DFT results

CGaHfNb (No. 186) by PBEsol => resistivity ρ at 300 K 21.5 μΩ cm